{"compound": "Ag2CuAlSe4", "space_group": "No. 82", "method": "TM", "calculated band gap [eV]": 0.00}
{"compound": "UAu2Ge2", "space_group": "No. 139", "method": "SevenNet-0 (machine-learned potential)", "remark": "not the ground state", "volume [Å³ per atom]": 20.1}